Simulation summary

When Li2ZrTeO6 (R3) is measured, the band gap is 4.06 eV. We ran AM05 on Li2ZrTeO6 (space group R3) and found that its calculated largest eigenvalue gap in the neighborhood of the Fermi level is 2.962 eV and its calculated HOMO-LUMO energy gap ΔE$_{HL}$ is 2.962 eV.

Measurements on SnSe (Pnma) find a formation enthalpy of -21.5 kcal/mol, or -0.466 eV/atom (298 K). We ran SCAN on alpha-SnSe (space group Pnma) (remark: doubtful: it includes the strain energy of another functional's geometry) and found that its E$_{f}$ is -0.40 eV per atom.

When a sheet of SnPS3 (space group R-3) (1 layer) is calculated with rev-vdW-DF2, the conduction-band effective mass is 0.77 m₀.

We ran LDA (VWN) on a two-dimensional structure of trigonal FeGa$_{2}$S$_{4}$ (1 monolayer) and found that its calculated band gap is 0.00 eV.

When ordered Si$_{0.5}$Ge$_{2.5}$N$_{4}$ (space group I$\bar{4}$) is calculated with PET-OMAD-S+D3(BJ) (machine-learned potential), the longitudinal sound speed in the polycrystalline material is 7.858 km s⁻¹, the transverse sound velocity v$_{t}$ of the polycrystalline aggregate is 4.304 km s⁻¹ and the elastic Debye temperature θ$_{D}$ is 645.9 K.

We ran LDA on a two-dimensional structure of SbVC$_{2}$ (space group R3m) (2-layer slab) (remark: doubtful) and found that its conduction band minimum below the vacuum level is 5.72 eV.

When the (100) facet of ordered Mg$_{0.2}$Zn$_{0.8}$S (space group I$\bar{4}$) (thickness t = 17.1 Å) is calculated with GGA-PBE, the calculated E$_{g}$^dir is 1.684 eV.

When zinc blende CdSe (space group F$\bar{4}$3m) is calculated with WC, the highest Gamma-point phonon wavenumber of the calculated cell is 194.6 cm-1.

We ran GGA-PBE on the (100) surface of TiTa2W3 (space group P2/m) (5.6 Å film) and found that its surface energy is 3.13 J m⁻².

We ran revPBE on a two-dimensional structure of ordered AsSbSe$_{0.5}$Te$_{2.5}$ (remark: doubtful) and found that its IP is 4.62 eV.

When SiGe (space group Cm) is calculated with GGA-PBEsol, the lattice parameter a is 13.03 Å, the cell parameter along the b axis is 3.933 Å and the c lattice constant is 11.11 Å.

When the point defect Sb$_\text{Sn}$ (site 1 of 3) in TiSn$_{3}$S$_{3}$Se$_{5}$ (space group P3m1) (sublattice concentration 1/9) is calculated with PBE+D3(BJ), the substitution energy E$_{sub}$ is 0.84 eV.

We ran GGA-PBEsol on the (11-20) surface of MgMnMo2N4 (space group P-3m1) (5.7 Å film) and found that its net spin moment is 0.32 μB per atom.

When the point defect Pt$_\text{Bi}^{×}$ in half-Heusler LaPtBi (24-atom cell, chemical potentials of the pure elements) is calculated with GGA-PBE (remark: doubtful), the formation enthalpy is 1.49 eV.

We ran AM05 on the (11$\bar{2}$0) facet of Ca$_{2}$PI (space group R$\bar{3}$m) (thickness t = 4.3 Å) and found that its conduction band minimum below the vacuum level is 1.44 eV.

We ran GGA-PBEsol on ordered RuGe$_{0.5}$Si$_{0.5}$ (space group P2$_{1}$) and found that its lattice parameter a is 4.752 Å, its cell parameter along the b axis is 4.761 Å, its c lattice constant is 4.768 Å, its density is 9.326 g/cc, its avg. NN distance r$_{NN}$ is 2.409 Å and its lattice parameter β (conventional cell) is 90.95 degrees.